Calculated properties

surface decomposition of CH3CH2CH2* to CH3CH2CH* + H* on the Al termination of θ-CuAl2(001)
functional: harmonic transition-state theory on RPBE//rev-vdW-DF2
log10 of the forward rate constant in s⁻¹ at 200 °C: -3.4
log10 of the forward rate constant in s⁻¹ at 300 °C: -0.5
log10 of the forward rate constant in s⁻¹ at 400 °C: 1.5
log10(k_rev/s⁻¹) at 300 °C, per site at unit coverages: 0.6